[v2-sregTM] AuCaSr2 (Pnma, orthorhombic), (010) facet, d_slab = 15.5 Å: work function Φ = 2.65 eV
[PBEsol] MoRh4Zr5 (P4/mmm, tetragonal), (110) facet, d_slab = 4.7 Å: work function Φ = 3.87 eV
[r2SCAN] Ag2FeLa5 (Pbam, orthorhombic), (010) facet, d_slab = 12.2 Å: work function Φ = 3.04 eV
[PBEsol] MgY2Sc (P4mm), (110) surface, 7.4 Å film: work function Φ = 3.14 eV
[HSE03] N4NbTi4 (I4/m, tetragonal), (100) facet, d_slab = 10.0 Å: work function Φ = 2.79 eV
[r2SCAN+rVV10] GaMn2Zn (Fm-3m, cubic), (110) facet, d_slab = 4.1 Å: work function Φ = 4.29 eV
[MGGAC] Au3Ge2Sn2 (C2/m, monoclinic), (110) facet, d_slab = 11.3 Å: work function Φ = 4.73 eV
[r2SCAN+rVV10] LaMgNi2P2 (P-3m1, trigonal), (11-20) facet, d_slab = 4.0 Å: work function Φ = 3.52 eV